Al in I4/mmm by PBE => resistivity times mean free path, ρλ (along c) 5.031 10⁻¹⁶ Ω m²
Al6 Cu2 Ru1 (101̄0) surface in P3̄m1, 14.1 Å slab by PBE => surface energy 1.47 J/m²